At the r2SCAN+rVV10 level, MoO2Cl2 adsorbed on a full inhibitor layer of 1,2,4-triazole (bound by triazole + OH* → C2H2N3* + H2O; 3.4 per nm²), less one molecule per cell, on amorphous SiO<sub>2</sub> with 4.1×10¹⁴ OH/cm² (lateral cell area: 1.45 nm²) (remark: not checked against measurements; one patch of a glass that a learned potential made; the slab has a lower form) shows a non-dissociative adsorption energy (negative if bound) of -1.09 eV.